We ran optB86b-vdW on Pt2W5Cr (No. 115) and found that its electronic density of states near the Fermi level (within about 0.4 eV) is 0.968 states/eV per atom, its spin polarisation of the electronic states near the Fermi level is -5.55 % and its maximum atom-resolved spin moment is 0.806 Bohr magnetons.
When Sc2S (No. 194) is calculated with PET-OMat-S (machine-learned potential), the formation enthalpy is -1.16 eV per atom.